DFT results

NaTlCeCl6 [P-31c] by r2SCAN+rVV10 shifted to the HSE06 gap → n(E ⊥ c) at 589 nm 2.05, refractive index along the c axis at 589 nm 2.09
Rb3VO(CO3)(O2)2 [Cm] by r2SCAN shifted to the HSE06 gap → refractive index (589 nm, nearly ⊥ bc plane) 1.68, n_b(589 nm) 1.69, 589 nm refractive index for polarization 4° off the c-axis 1.72